Calculated properties

InGaSe2 (P-6m2); PBE+D4; elastic tensor component C33 20.16 GPa; elastic tensor component C44 11.75 GPa
NbTaN2 (P-3m1, no. 164); PBEsol; formation energy from the elements -1.15 eV atom⁻¹